DFT results

tetragonal TiRh2Si in I4/mmm, neutral Si vacancy defect, 32-atom host supercell, chemical potentials taken from the elemental phases by r2SCAN -> formation enthalpy 2.01 eV
monoclinic Mg2AsPO7 in Cm, neutral O vacancy defect (site 2 of 5), 55-atom host supercell, chemical potentials taken from the elemental phases by r2SCAN -> formation enthalpy 2.79 eV
PdSe6Cl2 in P21/c, neutral Cl-on-Pd antisite, 36-atom cell, from the pure elements by r²SCAN+rVV10 -> formation enthalpy 2.01 eV
monoclinic La2Pd6BSn in C2/m, neutral Sn self-interstitial, 30-atom host supercell, chemical potentials taken from the elemental phases by HSE06 (remark: doubtful: it includes the strain energy of another functional's geometry) -> formation enthalpy 0.42 eV
Zr3SSe5 in P3m1, neutral S vacancy, 36-atom cell, from the pure elements by rVV10 -> formation enthalpy 4.01 eV
hexagonal Zr5Pb3Se in P63/mcm, neutral Se vacancy defect, 36-atom host supercell, chemical potentials taken from the elemental phases by SOGGA (remark: doubtful: it includes the strain energy of another functional's geometry) -> formation enthalpy 2.39 eV
orthorhombic MgP2 in Pna21, neutral P vacancy defect (site 2 of 2), 48-atom supercell, Mg-rich conditions by HSE06 (remark: doubtful: it includes the strain energy of another functional's geometry) -> formation enthalpy 1.96 eV
cubic NbCo7 in Fm-3m, neutral Co vacancy defect (next to 12 Co), 32-atom supercell, Nb-rich conditions by r2SCAN -> formation enthalpy 1.95 eV
hexagonal CaYPd6 in P-6m2, neutral Pd vacancy defect (site 2 of 2), 24-atom host supercell, chemical potentials taken from the elemental phases by PBEsol -> formation enthalpy 1.14 eV
hexagonal Mg2RuSn in P63/mmc, neutral Sn on the Mg site, 32-atom host supercell, chemical potentials taken from the elemental phases by PBEsol -> formation enthalpy -0.34 eV
tetragonal CaAu2GaGe in P4/nmm, neutral Au on the Ge site, 30-atom host supercell, chemical potentials taken from the elemental phases by HSE06 (remark: doubtful: it includes the strain energy of another functional's geometry) -> formation enthalpy 0.50 eV
rhombohedral Cd4Zn3S5Te2 in R3m, neutral Cu in an interstitial position, 42-atom host supercell, chemical potentials taken from the elemental phases by HSE06 (remark: doubtful: it includes the strain energy of another functional's geometry) -> formation enthalpy 1.80 eV